DFT results

Within HSE06 + spin-orbit coupling, holes in CaZnSi (space group P63/mmc) is found to have a Seebeck coefficient at 900 K (doping 1e+20 per cm³) of 7 μV/K.
trigonal MgNi2O3 (space group #164) was studied in r2SCAN, where its Neel temperature equals 223 K and its magnon bandwidth equals 102 meV.
F on O's site in Ba4Sn3O10 (space group I4/mmm) (site 4e at 0 0 0.21, in the growth that favours it most) was studied in r²SCAN with HSE06 band edges, where its formation energy with Fermi level in mid gap equals -0.80 eV.
N-type carriers in trigonal LaHfTaO6 (space group #163) was studied in HSE06 + spin-orbit coupling, where its Seebeck coefficient at 300 K (doping 1e+18 per cm³) equals -729 μV/K, its Seebeck coefficient at 300 K (doping 1e+19 per cm³) equals -531 μV/K, its Seebeck coefficient at 300 K (doping 1e+20 per cm³) equals -335 μV/K and its Seebeck coefficient at 300 K (doping 1e+21 per cm³) equals -154 μV/K.
Ga_{i} in monoclinic SrGa2O4 (space group #14) (at the allowed chemical potentials that minimize its formation energy) was studied in r²SCAN with HSE06 band edges (remark: further charges may be stable), where its formation energy with Fermi level in mid gap equals 0.19 eV.
Within r²SCAN with HSE06 band edges, O_{i} in monoclinic SrNb2O6 (at the allowed chemical potentials that minimize its formation energy) is found to have a formation energy with Fermi level at valence band top (charge +3) of -1.06 eV and a formation energy with Fermi level at valence band top (charge +2) of -0.12 eV.
Within r2SCAN, tetragonal VCuAu2 (space group #123) is found to have a field gradient Vzz (Au) of -5.06 ×10²¹ V/m², a field gradient's asymmetry (Au) of 0.00, a quadrupole coupling size (Au) of 67.0 MHz and a highest NQR line (Au) of 33.5 MHz.
Electrons in CdAl4Sb4S (space group R3m) was studied in HSE06 + spin-orbit coupling, where its highest power factor over relaxation time (300 K) equals 2.0 ×10¹⁰ W/(m K² s).
trigonal SiO2 (10-10) on top of BaNiO3 (10-10) was studied in r²SCAN+rVV10, where its shortest distance across equals 1.69 Å and its interface dipole equals 4.38 eV.
Within r2SCAN, Ir-193 Moessbauer spectrometry of monoclinic Sr6IrZn2 (space group #14) is found to have a quadrupole splitting (Ir) of 0.56 mm/s, a field gradient Vzz (Ir) of 3.47 ×10²¹ V/m² and a field gradient's asymmetry (Ir) of 0.51.
Within r²SCAN with HSE06 band edges, S on O's site in triclinic WO3 (space group P-1) (site 2i at 0.22 0.03 1.01, in the growth that favours it most) is found to have a formation energy with Fermi level at valence band top (charge +1) of -0.44 eV.
Within r²SCAN+rVV10, GaAs (100) on top of AlInP2 (001) [zincblende (100)], lattice match 4 is found to have an interface dipole of -0.15 eV.